First-principles data

Within r2SCAN, Al replacing Ga in AuAg4Ga (space group #38) (1 in 6) is found to have an average DOS within approximately ±0.4 eV of the Fermi level of 0.254 states/eV per atom.
P replacing S (site 4 of 7) in SnGa4S7 (space group #7) (1 in 14) was studied in r2SCAN, where its a equals 7.201 Å, its cell length b equals 6.466 Å, its lattice parameter c equals 12.66 Å, its doped-site bond distance d_avg, averaged over the 3 nearest neighbours equals 2.336 Å and its ΔV/V (per-atom volumes) equals 0.581 %.
Mg2VO4 (space group #227) was studied in PBEsol, where its average DOS within approximately ±0.4 eV of the Fermi level equals 0.370 states/eV per atom, its spin polarization near the Fermi level equals 99.85 %, its G_VRH equals 76.36 GPa, its VRH Young's modulus equals 198.1 GPa, its elastic tensor component C11 equals 244.4 GPa and its elastic tensor component C12 equals 122.3 GPa.
LaSc3H4I8 (space group #44) was studied in LDA (remark: doubtful: it includes the strain energy of another functional's geometry), where its formation enthalpy equals -1.5 eV atom⁻¹.
A neutral Cr-on-Zr antisite (site 3 of 3) in Zr6CrN7 (space group #166) (42-atom cell) was studied in r2SCAN, where its average DOS within approximately ±0.4 eV of the Fermi level equals 0.309 states/eV per atom, its spin polarization near the Fermi level equals 0.27 % and its largest atomic spin magnetic moment equals 2.503 μB.
SrCuP (space group #187) was studied in PBEsol, where its B0 equals 75 GPa.
Within OFR2, Sc4Mo4B5C (space group #1) (remark: doubtful: it includes the strain energy of another functional's geometry) is found to have an enthalpy of mixing ΔH_mix from the C2/m end members Sc2Mo2C3 and Sc2Mo2B3 of 10.2 meV atom⁻¹.
Sb substituting for S in AgCuCdSiS4 (space group I-4) (1 in 16) was studied in PBEsol (remark: doubtful), where its total spin moment per cell equals 0.333 μB and its largest atomic spin magnetic moment equals 0.057 μB.
Within PET-OMAD-S (machine-learned potential), Ta3Mo2Rh(010) (space group #65) (13.4 Å film) is found to have a surface energy γ of 3.3 J/m².
A thin (100)-oriented layer of Mg4PdAl (about 10 Å thick) was studied in HSE06, where its vacuum work function equals 3.5 eV.
Within r2SCAN+D4, a neutral native Tl interstitial in RbTlC2O6 (space group #148) (30-atom cell, from the pure elements) is found to have a formation energy of 1.1 eV.
P replacing N in CsBiN (space group #12) (1 in 8) was studied in HSE06, where its average DOS within approximately ±0.4 eV of the Fermi level equals 0.388 states/eV per atom.
Ta2NbO6(100) (space group #136) (9.9 Å film) was studied in r2SCAN, where its average nearest-neighbor distance equals 1.955 Å, its film thickness measured between the outermost atomic centers equals 9.783 Å and its shortest interatomic distance equals 1.876 Å.
Hf4P5 (space group #87) was studied in PET-MAD-S 1.6 (machine-learned potential), where its G_VRH equals 80.48 GPa, its VRH Young's modulus equals 192.9 GPa, its elastic tensor component C11 equals 251.7 GPa, its elastic tensor component C12 equals 38.60 GPa, its elastic tensor component C13 equals 17.94 GPa and its elastic tensor component C33 equals 308.1 GPa.
Within SOGGA, Zr replacing Ca in CaNbRh (space group #129) (1 in 8) is found to have an average DOS within approximately ±0.4 eV of the Fermi level of 0.757 states/eV per atom.
A neutral Ir vacancy in Ir2ZnGa (space group #225) (32-atom cell, from the pure elements) was studied in r2SCAN (remark: doubtful), where its formation energy equals 1.0 eV.
V2B3 (space group Cmcm) was studied in PBEsol, where its formation enthalpy equals -0.8 eV atom⁻¹. As measured, it has a formation enthalpy of -0.71551 eV/atom (298 K).
CoPdAu2Sn4(010) (space group #12) (4.1 Å film) was studied in HSE06 (remark: doubtful), where its average DOS within approximately ±0.2 eV of the Fermi level equals 0.404 states/eV per atom.
Bi replacing Se (site 1 of 4) in 6R-tantalum diselenide (1 in 16) was studied in r2SCAN+D3(BJ), where its substitution energy equals 1.9 eV.
Zr5Al3 (space group #69) was studied in EAM (force field) (remark: doubtful: it relaxed to a cell whose proportions differ from the given one's by over 8%), where its V/N equals 22 Å3/atom.
Within LDA, HfNi2As2(11-20) (space group #164) (5.9 Å film) (remark: doubtful: it includes the strain energy of another functional's geometry) is found to have a surface energy γ of 1.6 J/m².
Within r2SCAN+D3(BJ), Ca2SnS4(100) (space group #55) (14.1 Å film) is found to have an E_vac − E_VBM of 5.6 eV.
Within LDA, FeRhSe2 (space group #115) is found to have an average DOS within approximately ±0.4 eV of the Fermi level of 0.672 states/eV per atom.
Within BLYP, a neutral Ba vacancy in BaMgS2O8 (space group #148) (48-atom cell) is found to have a total spin moment per cell of 2 μB and a largest atomic spin magnetic moment of 0.092 μB.